DFT (r2SCAN) gives an O atom (bonded to 3 In; to 4 In without the defect; 2.52 Å from the defect) at an O vacancy holding two H (charge 0; as two H on metals; the missing O was bonded to 3 In and 1 Ga; nearest metals Ga at 1.9 Å, In at 2.3 Å, In at 2.4 Å, In at 2.8 Å and In at 3.6 Å) in InGaZnO4 in a low-density amorphous state at 5.53 g/cm³ (remark: not checked against measurements; a learned potential made the glass; includes a lasting rearrangement of the glass; with the core hole its sign may differ) an initial-state contribution to the O 1s binding energy shift from the average over O atoms in the defect-free film of 0.03 eV and an initial-state chemical shift of the O 1s XPS binding energy from the same atom's defect-free value of 0.19 eV.